First-principles data

Ti substituting for Nb (site 2 of 3) in TaNb3C3 (R3m) (under +1.5% of biaxial strain in the (0001) plane (on the ordered crystal's own axes), 1 in 12) was studied in DFT-PBE, where its cell parameter a equals 3.187 Å, its c equals 30.36 Å, its average bond length at the dopant site (3 nearest neighbors) equals 2.149 Å and its per-atom volume change ΔV/V_0 equals -0.298 %.
Within DFT-PBE, phosphorus-site nitrogen in In3Ga3P2As4 (P2) (1 in 4) is found to have a cell parameter a of 5.800 Å, a b-axis lattice constant of 5.856 Å, a c of 9.131 Å, an average bond length at the dopant site (4 nearest neighbors) of 2.185 Å and a per-atom volume change ΔV/V_0 of -4.148 %.
Within DFT-PBE, tantalum-site molybdenum in Ba3CdTa2O9 (barium cadmium tantalate) (P-3m1) (1 in 4) is found to have a cell parameter a of 5.942 Å, a c of 7.331 Å, an average bond length at the dopant site (6 nearest neighbors) of 2.003 Å and a per-atom volume change ΔV/V_0 of -0.643 %.
Silicon-site boron (site 1 of 2) in ordered Ge0.25Si0.75O2 (P2/m) (8.33% B) was studied in DFT-PBE, where its cell parameter a equals 4.307 Å, its b-axis lattice constant equals 2.741 Å, its c equals 8.667 Å, its average bond length at the dopant site (6 nearest neighbors) equals 1.951 Å and its per-atom volume change ΔV/V_0 equals 0.871 %.